Simulation summary

HSE06 predicts that Ag2CdGeSe4 [Pc] has a calculated direct band gap of 1.27 eV and a calculated band gap in the presence of spin-orbit coupling of 1.17 eV.

ensemble Monte Carlo (on r2SCAN's valleys corrected by HSE06) predicts that CuGaSSe [I212121] has a drop in electron drift velocity from its peak to its value at twice the peak field of 30 %, an electron vd,max of 1.77 10⁷ cm/s, an electric field to reach 90% of the maximum electron drift velocity of 17 kV/cm, a MC-simulated electron mobility μn along the applied field of 1400 cm2/V·s, a threshold field Eth for peak electron velocity of 25 kV/cm and an average energy per electron in an electric field of 100 kV/cm of 0.763 eV.